DFT-HSE06 predicts that Rb2Ge2SiO7 (space group P21) has a theoretical minimum vertical gap between the valence and conduction bands of 5.03 eV.
DFT-HSE06 predicts that monoclinic Mg<sub>2</sub>KCs<sub>11</sub>Ge<sub>16</sub> (space group P2<sub>1</sub>, monoclinic) has a theoretical band gap of 2.05 eV.
DFT-PBEsol gives a (1 1 0)-oriented surface of orthorhombic Ta<sub>3</sub>ScC<sub>3</sub> (space group Cmcm, orthorhombic) a surface formation energy of 2.56 J/m^2.
r²SCAN+D4 predicts that a (0001)-oriented surface of rhombohedral GeSe (space group R-3m, rhombohedral) has a surface formation energy of 0.12 J/m^2.